DFT results

Task: estimate the DFT (PBEsol) result for the band of the antisymmetric C-H stretch of CH3 bonded to Si (4 modes per cell) at the reacting site after the step O-H* + SiMe3(OEt) → O-SiMe2(OEt)* + CH4 on α-cristobalite SiO2(101) with 4.9 single silanols per nm² (1.6 nm² cell) (remark: not checked against measurements; the product may have lower forms).
Answer: absolute IR intensity A per cell (E-field perpendicular to the surface) 4.1 km/mol